Calculated properties

| crystal | system | theory | remark | result |
|---|---|---|---|---|
| [Zn(C6H5O3)(H2O)4]+ in aqueous media | octahedral, singlet, ligand bound by 1 carbonyl O and 1 phenolic O; ligand, in any protonation state: maltolate | B3LYP-D4/C-PCM with no outer waters | - | d(O–H) of the most positively charged hydrogen 0.971 Å; zero-point vibrational energy (ZPVE) 521.0 kJ/mol; CN_Zn 6 |
| 2H-WS2 (space group P63/mmc) with V replacing 4.17% of the W atoms (7.7×10²⁰ cm⁻³) | layered bulk, periodic dopants (q = 0), undoped r2SCAN+rVV10 cell, w/o SOC | r²SCAN on r²SCAN+rVV10 geometries | not checked against measurements | Fermi level penetration into the valence band (rigid bands of the pure host, same hole density) 0.424 eV; N(EF) of the undoped host with rigid bands at the same hole concentration 3.1e+21 per eV per cm³ |